Computed values

At the HSE level, Ti2V2N (space group #123) (remark: doubtful: the cell and its end members may not have kept one structure) shows an energy of mixing from Ti4N and V4N in the Pm-3m structure of -38.94 meV/atom.